Simulation summary

RPBE on r2SCAN geometries run on P_W substitutional defect in amorphous W64B20N16, mean over sites (remark: not checked against measurements; a learned potential made the glass; some hops don't start from their lowest state; sites were chosen for an easy hop of the host's atom) finished: jump barrier into an adjacent tungsten vacancy = 0.36 eV
RPBE//r2SCAN+rVV10 run on α-AlF3(11-20), ligand transfer F* + SiCl4 → Cl* + SiFCl3, which hands Cl to a top Al atom (originally bonded to 5 F), 1.39 nm² cell (remark: not checked against measurements) finished: ΔE of the deepest bound state found vs. the separated reactants = -0.08 eV, ΔE (most strongly bound state found → separated products) = -0.01 eV
optB88-vdW//rev-vdW-DF2 run on an adlayer of NiCp on Al-terminated NiAl(100), 1.49 nm² cell (remark: not checked against measurements) finished: ΔE_f per adsorbate at 0.7 nm^-2 vs. Ni(s), CH4(g), H2(g), mean = 3.54 eV, ΔE_f per adsorbate at 1.3 nm^-2 vs. Ni(s), CH4(g), H2(g), mean = 3.58 eV, ΔE_f per adsorbate at 2.0 nm^-2 vs. Ni(s), CH4(g), H2(g), mean = 3.61 eV, ΔE_f per adsorbate at 2.7 nm^-2 vs. Ni(s), CH4(g), H2(g), mean = 3.64 eV, ΔE_f per adsorbate at 3.3 nm^-2 vs. Ni(s), CH4(g), H2(g), mean = 3.93 eV, ΔE_f per adsorbate at 4.0 nm^-2 vs. Ni(s), CH4(g), H2(g), mean = 4.32 eV
PBEsol run on cobalt monoaluminide (CoAl) [Pm-3m], aluminum atoms randomly occupying cobalt lattice sites, 11.8 per 100 lattice sites, or 24% of the Co sites, begun with parallel moments finished: mean absolute local magnetic moment = 0.09 μ_B, largest local magnetic moment magnitude = 0.51 μ_B
RPBE on r2SCAN geometries run on GaSb [F-43m], recoiling Sb atom, bonded to 4 Ga, 144-atom cell at 0 K, kicked along [-0.08 -1 -0.75], 33° from pointing at a bonded neighbour, on a line that passes 0.7 Å from the Sb atom 4.3 Å ahead, one trajectory after a recoil of 17.2 eV (remark: not checked against measurements) finished: stored defect energy after relaxation = 2.81 eV
r2SCAN run on WC [P-6m2], Rh migration by the vacancy mechanism, on C's site, paired with a vacancy of C (remark: this method missed its lab check; an upper bound) finished: extrinsic diffusion activation energy (fixed vacancy concentration) = 2.77 eV
PBEsol on rescaled r2SCAN geometries run on tungsten mononitride (WN) [Pm-3m], O in an interstitial position, most stable site, O takes a site of N and pushes that atom out, O next to 4 W, host N displaced off the lattice sites, O taken from O2 gas (remark: not checked against measurements; the lowest interstitial has a host atom off its site, which may take a high barrier to reach; in the undisturbed crystal it would dissolve less, bind to vacancies much more strongly and perhaps move faster) finished: heat of solution without zero-point correction = -1.92 eV, solution energy E_sol with r²SCAN ZPE = -1.89 eV
rev-vdW-DF2 run on H2O* → OH* + H* on Rh(111) with 2.5 Me-amd per nm², 1.57 nm² cell, Me-amd: N,N'-dimethylacetamidinate (remark: not checked against measurements) finished: reaction energy E_rxn, non-interacting separate adsorbates = 0.00 eV
r2SCAN+rVV10 run on initially adsorbate-free 4H-SiC(11-20) bearing 11.2 adsorbed HCl per nm², removal of one surface atom as CCl4(g), 1.07 nm² cell (remark: not checked against measurements; a rebuilt layer, which a real surface needn't reach; an upper bound) finished: lowest removal energy found among the sites, with any ligands supplied by the surface = 8.92 eV
r2SCAN+rVV10 run on polar orthorhombic (Pca21) ZrO2 with Tb on 6.25% of the cation sites and compensating vacancies on 1.56% of the O sites, stress-free, one quasi-random Zr30Tb2O63 cell, uniform polarization reversal with the polar and spacer layers swapping roles (remark: 4f levels left out) finished: volume per cation site (TS) = 34.33 Å^3, computed band gap (at the transition state) = 4.30 eV
r2SCAN+rVV10 run on interfacial Ta in the Ru(0001)/two-layer graphene coincidence supercell, one solute atom per 0.82 nm², matched at 13:16 surface cells, rotated by 13.9°, graphene strained by -1% and -1% (remark: the same calculation in r2SCAN missed its lab check; an idealized interface, with no sites tried inside the graphene) finished: ΔW_sep per solute atom (Rice-Wang), solute on the Ru fracture surface, negative for embrittlement = 0.08 eV, areal change in interface separation energy caused by the solute, solute left on the Ru surface = 0.02 J/m2
PBEsol on r2SCAN+rVV10 geometries run on wurtzite Al0.67Sc0.33N(0001) capacitor with short-circuited Pt(111) electrodes, 8 cation planes thick, ordered alloy with zigzag chains of the rarer cation, fcc Pt strained to fit the film, abrupt single-domain model, with Ti in place of the metal of the electrode's first plane at its top interface, polarized toward the top interface (remark: not checked against measurements; an electrode reconstructed) finished: electric field in the film perpendicular to the interfaces (positive in the polarisation direction) = -4.6 MV/cm
optB88-vdW//rev-vdW-DF2 run on the reaction H2* → 2 H* on Ni-terminated δ-Ni2Si(100) (axes b < a < c) precovered with 11.5 H per nm², 1.05 nm² cell (remark: the same calculation in rev-vdW-DF2 missed its lab check on clean surfaces' barriers) finished: forward barrier E_a,fwd, referenced to the adsorbed reactant = 0.58 eV, E_TS − E(separately adsorbed products) = 0.09 eV, apparent activation barrier, referenced to the gas-phase reactant = 0.41 eV, transition-state energy relative to that on the clean surface, both referenced to the gas phase = 0.44 eV
DD-r2SCAN run on diamond-cubic germanium, substitutional Rh, in its lowest form at each charge finished: relaxation volume ΔV_rel of the 0 charge state = -3.7 Å^3, lowest (most negative or least positive) strain derivative of the formation energy among defect orientations, (001) biaxial tension, q = 0 = -13 meV/%, upper bound over defect orientations of the formation energy change per unit tensile biaxial strain in the (001) plane, defect charge 0 = 40 meV/%, rate of change of the formation energy with uniaxial-stress tensile strain along [110], q = 0, lowest value over orientations = -50 meV/%, dE_f/dε for uniaxial stress ∥ [110] (ε > 0 in tension, q = 0, max. over orientations) = 37 meV/%
RPBE//rev-vdW-DF2 run on reaction Co(tmeda)Cl2* → Co(tmeda)Cl* + Cl* on Co/Si-terminated CoSi(100) precovered with 5.1 CH3 per nm², 1.56 nm² cell, tmeda: tetramethylethylenediamine (remark: the barrier may be too high, as the path starts above the reactants' lowest state; the reactant is unbound in this method, so this means little) finished: forward barrier E_a,fwd, referenced to the adsorbed reactant = 1.08 eV
RPBE ΔSCF on r2SCAN+rVV10 geometries run on TiN(111) with a full NH adlayer extending the nitrogen sublattice, C atom (bonded to 3 H and O; one of 4 alike) of intact adsorbed Hf(OMe)4, coverage 1.08 per nm² (remark: its lab check passed, but had no case like this; an idealized termination; the hole is probably overscreened in this small cell) finished: binding energy of the C 1s photoemission line (zero at the Fermi level, calibrated using one measured line) = 286.20 eV
HSE06 ΔSCF on r2SCAN+rVV10 geometries run on bare monoclinic HfO2(001), C atom (bonded to 3 H and Al, and to Hf of the surface) of intact adsorbed AlMe3, coverage 0.95 per nm² (remark: not checked against measurements; the surface is metastable, as it has a lower form; at best metastable, as a reacted form is lower) finished: C 1s BE shift from the vapor-phase AlMe3 value for C with bonds to 3 H and Al = -0.24 eV
r2SCAN run on 2H-aluminium nitride, Cl substitutional on N, net spin 0 μB at charge +2 and 1 μB at charge +1 (remark: such energies were too low in their lab check) finished: vertical absorption energy for exciting an electron from the defect at charge +1 to the conduction band = 2.22 eV, vertical photoluminescence energy for hole capture at charge +1 = 2.68 eV
RPBE//r2SCAN+rVV10 run on initially bare Pd(100), after adsorbing 13.2 Cl per nm², reaction 1/2 Cl2(g) → Cl(surface), 1.21 nm² cell (remark: r2SCAN+rVV10 missed its lab check; a rebuilt layer, which a real surface needn't reach; its electronic state is in doubt; r2SCAN+rVV10's magnetism here may be an artefact) finished: integral reaction energy at this coverage, averaged from zero coverage = -0.79 eV, mean energy change of the reaction on going from 9.9 nm⁻² to this coverage = -0.81 eV
HSE06 on r2SCAN+rVV10 geometries run on wurtzite-structure AlN with 33.3% of its cation sites occupied by Y, (0001) film at +1% biaxial strain, one quasi-random Al32Y16N48 cell, lowest unconstrained path found for polarization reversal in 48 formula units finished: computed band gap (at the transition state) = 3.72 eV
ωB97M-V/C-PCM//B3LYP-D4 run on the aqueous cleavage of the Si-N bond of Si(NHSiH3)2(NH2)-NHSiH3 (a cluster model of silicon nitride) by H2PO4⁻, 3 further explicit waters, etchant at 1 mol/L, associative path (remark: this method missed its lab check; ωB97M-V's Si-N barriers are far below those from measured etch rates) finished: Gibbs free energy barrier at 25 °C (largest rise from the reactants or any preceding minimum) = 50.7 kJ mol⁻¹, per-bond log10 TST rate (rate in s⁻¹) for 1 M etchant at T = 25 °C = 3.9
RPBE ΔSCF on r2SCAN+rVV10 geometries run on Ru(0001), with a quarter layer of O in hcp hollows (2×2), Si atom (bonded to H, and to O and 2 Ru of the surface) of intact adsorbed SiH2, coverage 0.99 per nm² (remark: its lab check passed, but had no case like this; a bond of the surface opens) finished: binding energy of the Si 2p3/2 photoemission line (zero at the Fermi level, calibrated using one measured line) = 99.71 eV
r2SCAN run on zirconium disilicide (ZrSi2) [Cmcm], C in an interstitial position, most stable site, C next to 3 Si and 2 Zr, C taken from CH4 with release of H2 (remark: not checked against measurements) finished: heat of solution without zero-point correction = 4.01 eV, dissolution energy including zero-point vibrational energy = 3.47 eV
r2SCAN on r2SCAN+rVV10 geometries run on bare Cu(111), surface Cu atom (bonded to 9 Cu, and to C of the adsorbate; 0.1 Å above the adsorbate-free surface's top heavy atom; one of 2 alike) beside intact adsorbed CF2, coverage 1.14 per nm² finished: Bader atomic charge q(Cu) in the electronic ground state = 0.10 e, final-state Bader charge of Cu, including the core-hole charge = 0.56 e
HISS run on an O vacancy near the interface of amorphous La2O3 on amorphous SiO2, 4.9 Å into the amorphous La2O3 from interface 1, at a site bonded to 4 La, Fermi level at the VBM of amorphous La2O3, against O2 molecules (remark: one site in one model; includes a wider rearrangement of the stack; the carrier is trapped on other atoms nearby; not converged with the cell's size; not checked against measurements) finished: formation energy of the -1 charge state = 10.53 eV
LAK with a full core hole on r2SCAN geometries run on amorphous InGaO_x (In/Ga = 1/2), O atom (neighbours Ga at 1.86 Å (which has 4 O), Ga at 1.88 Å (5 O), In at 2.10 Å (5 O)), defect-free, quenched sample 1, 1 eV broadening, energy scale calibrated to ZnO's measured peak (remark: not checked against measurements; a learned potential made the glass) finished: cross section at the 1st of 3 maxima in the O K-edge NEXAFS spectrum = 1.11 Mb, O K-edge XANES peak height (absolute cross section, 2nd of 3 peaks) = 0.80 Mb, σ_abs at the 3rd of 3 O K-edge peaks = 0.69 Mb
B3LYP-D4/C-PCM run on TS3 of Ga-As bond oxidation by aqueous H2O2 in the Ga(OH)2(H2O)-AsH2 model cluster of GaAs, 4 further explicit waters, etchant at 1 mol/L, multistep oxidation; at this point: Ga-O forms and Ga-As breaks finished: unsigned wavenumber of the imaginary mode = 91 cm⁻¹
rev-vdW-DF2 run on dissociation of adsorbed CCHCHCHCC into adsorbed CCCHCHCC and H on Ir(100) finished: stretched C-H bond length in the TS geometry (bond breaking) = 1.41 angstrom, ν‡ (magnitude of the imaginary frequency, fixed slab) = 673 cm⁻¹, net Bader charge of the adsorbate at the transition state = -0.95 e, ΔE_ZPE‡ for the forward reaction = -0.12 eV
HSE06 ΔSCF on r2SCAN geometries run on a-InGaZnO4 model prepared by cooling at 270 K/ps, O atom (neighbours Ga at 1.84 Å (which has 4 O), Zn at 1.86 Å (4 O), Zn at 1.94 Å (4 O); 2.43 Å from the defect) at an O vacancy with one H 2.1 Å away (charge -1; as H on metal; the missing O was bonded to 1 Ga and 3 Zn; the metals nearest to the vacant site are Ga at 1.7 Å, Zn at 1.8 Å, Zn at 2.0 Å, Zn at 2.6 Å and Zn at 2.7 Å) (remark: not checked against measurements; a learned potential made the glass; it may ionize in a larger cell; metals trap two of the electrons, and in HSE06 such forms are almost never as stable as charge +1; includes a lasting rearrangement of the glass; without the cell's charged background, about 0.2 eV higher per unit of positive charge) finished: oxygen 1s core-level binding energy minus its mean value in the film without defects = -0.25 eV
HSE06 ΔSCF on r2SCAN+rVV10 geometries run on hydroxylated (001) face of monoclinic-phase ZrO2 bearing 7.5 bridging OH groups per square nanometer, surface O atom (bonded to 2 Zr, and to Al of the adsorbate; 0.6 Å below the adsorbate-free surface's top heavy atom) beside the adsorbed product of the step O-H* + AlMe2Cl → O-AlMeCl* + CH4, coverage 0.93 per nm² (remark: its lab check passed, but had no case like this; the product may have lower forms) finished: BE(O 1s) relative to E_vac of the surface prior to adsorption (single-line experimental calibration) = 535.04 eV, XPS chemical shift of O 1s from the substrate component = -0.01 eV
HSE06 run on near-interfacial V_O in an amorphous La2O3/HfO2 bilayer, both layers amorphous, 0.4 Å into the amorphous HfO2 from interface 2, at a site bonded to 3 Hf + 1 La (remark: one site in one model; not converged with the cell's size; a lower structure may be missing; this method missed its lab check) finished: +2/0 CTL referenced to the VBM of amorphous La2O3 = 3.67 eV, (+2/0) charge transition level below the CBM of amorphous La2O3 = 1.06 eV, +2/0 CTL referenced to the VBM of amorphous HfO2 = 4.41 eV, (+2/0) charge transition level below the CBM of amorphous HfO2 = 1.14 eV
r2SCAN run on amorphous In2O3 (a-In2O3), O atom (bonded to 3 In; 3.30 Å from the defect) at an O vacancy holding two H (charge +2; as one H on metal and a hydroxyl; the missing O was bonded to 3 In; nearest metals In at 2.2 Å, In at 2.3 Å, In at 2.4 Å, In at 3.2 Å and In at 3.2 Å) (remark: not checked against measurements; a learned potential made the glass; without the cell's charged background, about 0.2 eV higher per unit of positive charge; with the core hole its sign may differ) finished: O 1s binding energy shift in the initial-state approximation, relative to the O mean in the pristine film = -0.08 eV, initial-state O 1s core-level binding energy shift relative to the same atom in the defect-free structure = 0.06 eV